Calculated properties

Formula & Symmetry & Theory & Surface energy [J/m2] \\
\hline
intermetallic Ta7Mo5(041) slab & Cmmm, orthorhombic & r²SCAN & 3.02 \\